Computed values

* RaZnPF in P4/nmm, (100) surface, 8.3 Å film: HSE06 calculated band gap 1.9 eV